DFT results

We ran r2SCAN+rVV10 on NaAlSnP2 [Pnma] and found that its heat of formation is -0.5 eV/atom. We ran r2SCAN+rVV10 on triclinic Tl(IO$_{3}$)(SeO$_{4}$) [P$\bar{1}$] and found that its density is 5.92 g/cm³, its energy relative to the most stable decomposition products is 15 meV/atom and its crystal binding energy relative to isolated atoms is 3.24 eV/atom. When the (011) surface plane of orthorhombic SrZn$_{2}$ [Imma] is calculated with r²SCAN, the surface energy σ is 0.5 J/m^2. We ran r²SCAN on orthorhombic WCoSi [Ama2] and found that its mean atomic volume is 12 Å3/atom.